DFT results

Ca on Al's site next to interstitial Cu in alpha-Al2O3 (R-3c) (charge -1, spin 1/2, about C3 symmetry, nucleus: Cu with 6 O at 2.10 to 2.24 Å and 1 Al at 2.14 Å, part of the defect, 2.14 Å from the atom with the most spin) was studied in r2SCAN on HSE06 geometries (remark: transition-metal guests' couplings missed their lab check; this charge is never the stable one; the orbital term is left out, and may be large), where its axial hyperfine parameter b of copper-63 (A∥ = a_iso + 2b) equals 82.4 MHz.